{"compound": "monoclinic Ba8RhPt2Ag", "space_group": "P2/m", "method": "r²SCAN", "mean Bader basin volume (Ba) [Å³]": 42.2, "mean Bader basin volume (Rh) [Å³]": 48.0, "mean Bader basin volume (Pt) [Å³]": 48.7, "mean Bader basin volume (Ag) [Å³]": 53.7}